[optB88-vdW on rev-vdW-DF2 geometries] bare Cu(100), ordered monolayer of the alkyne C10H18 (R-C≡CH → RCC* + ½ H2, R = octyl) (remark: this kind of calculation missed its lab check): packing density with the lowest energy per molecule (out of 3.94, 4.51 and 5.26) = 3.94 molecules/nm²
[optB88-vdW on rev-vdW-DF2 geometries] bare m-HfO2(001) surface, ordered monolayer of the carboxylic acid C9H18O2 (R-COOH → RCOO* + H*, R = octyl, H* on a surface anion) (remark: this kind of calculation missed its lab check; at one density or more, includes a rearrangement of the surface): packing density with the lowest energy per molecule (out of 2.53 and 3.79) = 2.53 molecules/nm²
[optB88-vdW on rev-vdW-DF2 geometries] bare anatase TiO2(101), ordered monolayer of the carboxylic acid C13H10O2 (R-COOH → RCOO* + H*, R = biphenyl-4-yl, H* on a surface anion) (remark: this kind of calculation missed its lab check; at one density or more, protons moved, so the layer isn't quite the equation's product): packing density with the lowest energy per molecule (out of 2.58, 3.45 and 5.17) = 3.45 molecules/nm²
[optB88-vdW on rev-vdW-DF2 geometries] pristine (110) facet of Mo, ordered monolayer of the phosphonic acid C18H39O3P (R-PO(OH)2 → RPO3* + H2, R = octadecyl) (remark: this kind of calculation missed its lab check): packing density with the lowest energy per molecule (out of 3.58, 4.09 and 4.77) = 3.58 molecules/nm²
[rev-vdW-DF2] pristine (0001) facet of Ru, ordered monolayer of the thiol C7H8S (R-SH → RS* + ½ H2, R = benzyl) (remark: this kind of calculation missed its lab check): packing density with the lowest energy per molecule (out of 3.17, 3.97 and 4.54) = 3.17 molecules/nm²
[optB88-vdW on rev-vdW-DF2 geometries] bare Au(111), ordered monolayer of the thiol C6HF5S (R-SH → RS* + ½ H2, R = pentafluorophenyl) (remark: this kind of calculation missed its lab check; without the metal adatoms that real thiolates bind; without the herringbone reconstruction): packing density with the lowest energy per molecule (out of 2.75, 3.43 and 3.92) = 3.43 molecules/nm²
[BEEF-vdW on rev-vdW-DF2 geometries] SiO2(0001) (α-quartz, 9.7 geminal SiOH/nm²), ordered monolayer of the aminosilane C12H29NSi (O-H* + R-SiMe2(NMe2) → O-SiMe2R* + HNMe2, R = octyl) (remark: this kind of calculation missed its lab check): packing density with the lowest energy per molecule (out of 1.95, 2.44 and 3.25) = 1.95 molecules/nm²
[rev-vdW-DF2] OH-covered (0001) face of α-Al2O3 bearing 15.3 bridging OH groups per square nanometre, ordered monolayer of the silanetriol C2H8O3Si (O-H* + R-Si(OH)3 → O-Si(OH)2R* + H2O, R = ethyl) (remark: this kind of calculation missed its lab check; the silanes aren't cross-linked): packing density with the lowest energy per molecule (out of 3.41 and 5.11) = 3.41 molecules/nm²
[optB88-vdW on rev-vdW-DF2 geometries] bare TiN(100), ordered monolayer of the alkyne C6H10 (R-C≡CH → RCC* + ½ H2, R = butyl) (remark: this kind of calculation missed its lab check): packing density with the lowest energy per molecule (out of 3.2, 3.74 and 4.48) = 3.20 molecules/nm²
[BEEF-vdW on rev-vdW-DF2 geometries] pristine (110) facet of W, ordered monolayer of the thiol C12H23F3S (R-SH → RS* + ½ H2, R = 12,12,12-trifluorododecyl) (remark: this kind of calculation missed its lab check): packing density with the lowest energy per molecule (out of 3.54, 4.04 and 4.72) = 3.54 molecules/nm²
[BEEF-vdW on rev-vdW-DF2 geometries] bare m-WO3(001) surface, ordered monolayer of the carboxylic acid C9H18O2 (R-COOH → RCOO* + H*, R = octyl, H* on a surface anion) (remark: this kind of calculation missed its lab check; at one density or more, protons moved, so the layer isn't quite the equation's product): packing density with the lowest energy per molecule (out of 1.84 and 3.69) = 1.84 molecules/nm²